Calculated properties

r²SCAN run on Ti5Si3/ZnTe (110) metal-semiconductor junction finished: interfacial energy = 0.944 J/m^2
r²SCAN run on Ag on ZnTe(110) finished: interfacial energy = 0.665 J/m^2
r²SCAN run on IrGe/InGaAs2 (110) metal-semiconductor junction finished: interfacial energy = 0.815 J/m^2
r²SCAN run on Cr3Si/InGaAs2 (110) metal-semiconductor junction finished: interfacial energy = 2.22 J/m^2
r²SCAN run on IrSi on In2AsP(110) finished: interfacial energy = 1.11 J/m^2
r²SCAN run on NiGa on InAs(001) finished: interfacial energy = 0.895 J/m^2
r²SCAN run on CoSi/Ge (111) metal-semiconductor junction finished: interfacial energy = 1.55 J/m^2
r²SCAN run on Pt/InAlAs2 (110) metal-semiconductor junction finished: interfacial energy = -0.953 J/m^2
r²SCAN run on CaGe on Si(001) finished: interfacial energy = 0.211 J/m^2
r²SCAN run on Tl/AlSb (110) metal-semiconductor junction finished: interfacial energy = 0.580 J/m^2
r²SCAN run on HfGe on SiGe(001) finished: interfacial energy = 1.36 J/m^2
r²SCAN run on IrGe/ZnTe (110) metal-semiconductor junction finished: interfacial energy = 1.00 J/m^2
r²SCAN run on Er3Si5/In2AsP (001) metal-semiconductor junction finished: interfacial energy = 0.280 J/m^2
r²SCAN run on Ru/InP (110) metal-semiconductor junction finished: interfacial energy = 0.801 J/m^2
r²SCAN run on TiN/CdSe (10-10) metal-semiconductor junction finished: interfacial energy = 1.40 J/m^2
r²SCAN run on RuO2 on AlAs(110) finished: interfacial energy = -5.51 J/m^2
r²SCAN run on Eu/AlSb (110) metal-semiconductor junction finished: interfacial energy = -2.06 J/m^2
r²SCAN run on WSi2/InP (100) metal-semiconductor junction finished: interfacial energy = 1.66 J/m^2
r²SCAN run on K/Cd2SeTe (110) metal-semiconductor junction finished: interfacial energy = -1.85 J/m^2
r²SCAN run on Nb on SiGe(110) finished: interfacial energy = 0.0987 J/m^2
r²SCAN run on Ni2Si/GaAs (110) metal-semiconductor junction finished: interfacial energy = 1.48 J/m^2
r²SCAN run on IrSi/SiGe (110) metal-semiconductor junction finished: interfacial energy = 1.14 J/m^2
r²SCAN run on ZrSi/BAs (110) metal-semiconductor junction finished: interfacial energy = 0.966 J/m^2
r²SCAN run on Cr3Si/InAlAs2 (110) metal-semiconductor junction finished: interfacial energy = 2.31 J/m^2